{"compound": "BSbO4", "space_group": "I41/amd", "system": "(110) surface, 4.4 Å film", "method": "PBEsol", "CBM depth below vacuum [eV]": 6.50}
{"compound": "hexagonal lanthanum oxysulfide", "system": "(101̄1) face, t_film = 12.4 Å", "method": "SevenNet-l3i5+D3(BJ) (machine-learned potential)", "surface energy σ [J/m²]": 0.81}